compound & system & method & remark & result \\
\hline
H at an interstitial site in amorphous In-Ga oxide (In:Ga = 1:2 at. ratio) & model 1 (180 atoms/cell) & DD-PBE0 + transition-state theory with r2SCAN prefactors & a learned potential made the glass; the activation energy is too high, to judge by measurements & activation energy of the defect's diffusivity (charge +1, 100 to 400 °C) 1.28 eV; log10 of the diffusivity's Arrhenius prefactor in cm²/s (charge +1, 100 to 400 °C) -2.0 \\
H at an interstitial site in amorphous In-W oxide (In:W = 14:1 at. ratio) & mean of the samples & HISS + transition-state theory with r2SCAN prefactors & a learned potential made the glass; the activation energy is too high, to judge by measurements on In-Ga-Zn oxides & activation energy of the defect's diffusivity (charge +1, 100 to 400 °C) 1.35 eV \\
H at an interstitial site in amorphous In-Sn oxide (In:Sn = 5:1 at. ratio) & model 3 (155 atoms/cell) & HISS + transition-state theory with r2SCAN prefactors & a learned potential made the glass; the activation energy is too high, to judge by measurements on In-Ga-Zn oxides & activation energy of the defect's diffusivity (charge +1, 100 to 400 °C) 1.48 eV; log10 of the diffusivity's Arrhenius prefactor in cm²/s (charge +1, 100 to 400 °C) -0.4 \\